DFT results

Formula  Space group  Case  Functional  Remark  Result
α-cristobalite SiO2(101) with a single-silanol density of 4.9 nm⁻²  -  band of the torsion of OH bonded to Si (one mode per cell) at the reacting site after the step O-H* + SiMe2(NMe2)2 → O-SiMe2(NMe2)* + HNMe2, 1.6 nm² per periodic cell  r2SCAN+rVV10  such values missed their lab check in r2SCAN+rVV10; the product may have lower forms  harmonic frequency ω 1060 cm^-1
dissociative electron ionisation of an isolated ZrCl3(O2CH) molecule into ZrCl3⁺, neutral O2CH and 2 outgoing electrons  -  -  B2GP-PLYP-D3(BJ)//ωB97X-D3(BJ)  not checked against measurements  thermodynamic threshold energy at 0 K 13.31 eV
unsupported 5-cation-layer (111) slab cleaved from ferroelectric o-Hf0.5Zr0.5O2 (Pca21)  -  polar axis: c, ordering: alternate Hf/Zr planes, supercell: 1×2, O²⁻ transferred from negative to positive face: 1 per 91 Å²  LDA on r2SCAN+rVV10 geometries  not checked against measurements  surface energy γ (mean of both faces) 1.53 J/m^2; energy with respect to the bulk monoclinic (P21/c) phase 477.6 meV per cation; ΔE_bulk of the parent phase relative to the m-phase (P21/c) 43.3 meV per cation; E(film with charges on its faces) − E(bare film), per charge pair -0.649 eV; difference in vacuum energy level, positively poled face minus negatively poled face 0.22 eV
In-Zn-O in the amorphous phase (In:Zn at. ratio 1:2)  -  In atom (neighbours O at 2.05, 2.13, 2.15, 2.15 and 2.20 Å; nearest metal Zn at 2.93 Å; 3.23 Å from the defect) at an O vacancy holding two H (charge +1; as two H on metals; the missing O was bonded to 1 In and 3 Zn; nearest metals Zn at 1.7 Å, In at 1.9 Å, Zn at 2.2 Å, Zn at 2.7 Å and In at 3.2 Å)  DFT-r2SCAN  a learned potential made the glass; this form is never the stable one in HSE06  l = 0 component of the spin population in the atom's PAW augmentation sphere -0.001 electrons; p-projected spin density integrated over the atomic PAW sphere -0.001 electrons; net spin of d character in the atom's projector augmented-wave sphere 0.001 electrons
the reaction Ir(hfac)(CO)2* → Ir(CF3C(O)CC(CF3)O)(CO)2* + H* on Ir(111)  -  hfac: hexafluoroacetylacetonate  harmonic transition-state theory on optB88-vdW//rev-vdW-DF2  the same calculation in rev-vdW-DF2 missed its lab check on barriers  log10 k_f(200 °C) in s⁻¹ 2.2; log10 k_f(300 °C) in s⁻¹ 4.2; log10 k_f(400 °C) in s⁻¹ 5.6; log10 of the site-normalized backward rate constant in s⁻¹ at unit coverages, 300 °C 3.1; log10 of the reaction probability per gas-surface collision at 300 °C 0.0
a free-standing (011) film of 8 cation layers cut from antipolar orthorhombic (Pbca) ZrO2  -  indexed on a 10.1 × 5.3 × 5.1 Å cell, with 3 H2O taken up on each face per 74 Å² cell  r2SCAN on r2SCAN+rVV10 geometries  not checked against measurements  energy with respect to the bulk monoclinic (P21/c) phase and isolated H2O at 0 K 185.8 meV per cation; ΔE_bulk of the parent phase relative to the m-phase (P21/c) 39.8 meV per cation
a-InGaZnO (In:Ga:Zn = 1:1:2)  -  Ga atom (bonded to 4 O; 3.10 Å from the defect) at an O vacancy holding one H (charge -1; as H on metal; the missing O was bonded to 1 In and 2 Zn; nearest metals Zn at 1.6 Å, Zn at 1.9 Å, In at 2.0 Å, Zn at 3.0 Å and Zn at 3.1 Å)  HSE06 on r2SCAN geometries  such values missed their lab check; a learned potential made the glass; it may ionize in a larger cell; metals trap two of the electrons, and in HSE06 such forms are almost never as stable as charge +1  ⁷¹Ga quadrupolar coupling constant C_Q 13.3 MHz
interfacial Ti in the Mo(110)/Ta-TaN(0001) coincidence interface (Ta-terminated TaN, WC structure type)  -  A = 1.05 nm² per solute, coincidence lattice of 15:14 surface meshes, azimuthal rotation 0.4°, TaN strained by 1.4% and -0.7%  DFT-r2SCAN  not checked against measurements; an idealized interface, with no sites tried inside the TaN; the host has moments that may be an artifact  E_seg^FS, solute from a bulk substitutional site in Mo to the TaN fracture surface (negative = binding) 0.50 eV
8-cation-layer unsupported (110) slab of polar Pmn2_1 HfO2  -  indices based on a 3.4 × 5.1 × 3.8 Å unit cell, bare surfaces  r2SCAN+rVV10  this method missed its lab check  interlayer relaxation between cation layers 1 and 2 relative to the bulk (numbered from the surface, averaged over both faces) -1.2 %; interlayer relaxation between cation layers 2 and 3 relative to the bulk (numbered from the surface, averaged over both faces) 0.1 %; interlayer relaxation between cation layers 3 and 4 relative to the bulk (numbered from the surface, averaged over both faces) -0.1 %; interlayer relaxation between cation layers 4 and 5 relative to the bulk (numbered from the surface, averaged over both faces) 0.0 %
gaseous Si(O)Me2  -  name: dimethyloxosilicon  ωB97M-V without VV10//ωB97X-D3(BJ)  -  electric dipole moment 4.85 D
the reaction Mo(NH3)Cl5* → MoCl5* + NH3* on Mo/N-terminated β-Mo2N(001)  -  -  harmonic transition-state theory on optB88-vdW//rev-vdW-DF2  the same calculation in rev-vdW-DF2 missed its lab check on barriers; the program warned about an electronic state; only an estimate, as no saddle converged  log10 of the site-normalized backward rate constant in s⁻¹ at unit coverages, 300 °C -6.7
loss of one H atom from adsorbed CH4 to the Mo(110) surface, leaving CH3* and H*  -  -  rev-vdW-DF2  not checked against measurements  ΔE_rxn (species adsorbed separately) -0.81 eV
gaseous GaMeI2  -  name: diiodo(methyl)gallium  ωB97M-V without VV10//ωB97X-D3(BJ)  not checked against measurements  orientationally averaged static electronic polarizability 17.0 Å^3
the gas-phase ion-pair formation e⁻ + MoMeCl5 → MoMeCl4⁺ (rearranged) + Cl⁻ + e⁻  -  -  r2SCAN-D4//ωB97X-D3(BJ)  not checked against measurements  thermodynamic threshold energy at 0 K 6.20 eV
amorphous InGaZnO4 (cooled at 270 K/ps)  -  O atom (bonded to 2 In and 2 Ga; 3.01 Å from the defect) at an O vacancy (charge 0; the missing O was bonded to 1 In, 1 Ga and 2 Zn; nearest metals Zn at 1.7 Å, Zn at 1.7 Å, Ga at 1.7 Å, In at 2.4 Å and In at 3.4 Å)  DFT-r2SCAN  not checked against measurements; a learned potential made the glass; includes a lasting rearrangement of the glass; with the core hole its sign may differ  ΔE_B(O 1s, initial state) with respect to the pristine-film O average 0.22 eV; O 1s BE shift (initial state only, same atom, defective minus pristine) -0.33 eV
YAu  Cmcm  r2SCAN-optimized geometry with lattice parameters a < c < b  r2SCAN + spin-orbit coupling + Boltzmann transport with a constant mean free path  not checked against measurements  transverse orbital magnetoresistance ratio averaged over three axes for field times mean free path of 100 T nm 0.99 %; transverse orbital magnetoresistance ratio averaged over three axes for field times mean free path of 1000 T nm 36 %; longitudinal orbital magnetoresistance Δρ/ρ at Bℓ = 100 T nm, averaged over three axes 0.47 %; longitudinal orbital magnetoresistance Δρ/ρ at Bℓ = 1000 T nm, averaged over three axes 16 %
H-passivated Si(111) (one H per top Si atom) in which 0.9 H/nm² have been swapped for Cl  -  removal of one surface atom as SiCl(g), 1.15 nm² slab cell  r2SCAN+rVV10  not checked against measurements; an upper bound  removal energy at the easiest site found, with any ligands taken from the surface 6.39 eV
RhCl(PF3)2 on NH/Rh(111) at a precoverage of 5.7 NH/nm²  -  slab cell with a surface area of 1.57 nm²  RPBE//rev-vdW-DF2  the same calculation in rev-vdW-DF2 missed its lab check on clean surfaces; it may split as it lands  adsorption energy penalty vs. the clean surface (positive = weaker binding) 0.27 eV
aqueous conversion of [Y(HO2)2(OH)(H2O)3] (distorted dodecahedral, singlet, ligand bound by 2 O and 2 OH, protonated at coordinated O ×2) to [Y(HO2)2(OH)(H2O)4] (dodecahedral, singlet, ligand bound by 2 O and 1 OH, protonated at O and coordinated O)  -  balanced by liquid water; ligand, in any protonation state: peroxide  ωB97M-V/SMD//B3LYP-D4 with no outer waters  not checked against measurements  Gibbs energy change under standard-state conditions at 25 °C 15.3 kJ mol⁻¹
two-atom system of uncharged Cr and Xe in free space  -  most stable electronic state found, E = 0 for the dissociated atoms  scalar-relativistic MP2  not checked against measurements; less sure, as one determinant describes the pair poorly  pair potential V(r) at r = 0.4 Å 3895.5 eV; pair potential V(r) at r = 1.6 Å 18.38 eV; pair potential V(r) at r = 1.8 Å 8.807 eV
CHCHCCCH* dissociation to CHCHCCC* + H* on the NiSi(111) surface exposing both Ni and Si  -  -  harmonic transition-state theory on RPBE//rev-vdW-DF2  -  log10 k_f(200 °C) in s⁻¹ -6.6; log10 k_f(300 °C) in s⁻¹ -3.0; log10 k_f(400 °C) in s⁻¹ -0.5; log10 of the site-normalized backward rate constant in s⁻¹ at unit coverages, 300 °C 1.6
the gas-phase reaction WOF4 → WF4 + O  -  -  a collision-limit estimate on r2SCAN-D4//PBE0-D3(BJ)  not checked against measurements  maximum possible log10 k∞ at 200 °C, k∞ in s⁻¹ -62.3; maximum possible log10 k∞ at 300 °C, k∞ in s⁻¹ -48.3; maximum possible log10 k∞ at 400 °C, k∞ in s⁻¹ -38.5
HfO2/SiO2 gate stack on Si(001)  -  Si atom (bonded to 4 O at 1.62 to 1.64 Å; 2.4 Å into the amorphous SiO2 from the Si/SiO2 interface at the channel's lower face) in a stack  DFT-HSE06  one small model of the interface  IAO partial charge on Si in the ground state 1.83 e
loss of one H atom from adsorbed CH2NH to the Ru(10-15) surface, leaving CH2N* and H*  -  -  harmonic transition-state theory on RPBE//rev-vdW-DF2  -  log10 k_f(200 °C) in s⁻¹ 2.2; log10 k_f(300 °C) in s⁻¹ 4.2; log10 k_f(400 °C) in s⁻¹ 5.6; log10 of the site-normalized backward rate constant in s⁻¹ at unit coverages, 300 °C 3.2; log10 of the reaction probability per gas-surface collision at 300 °C -0.1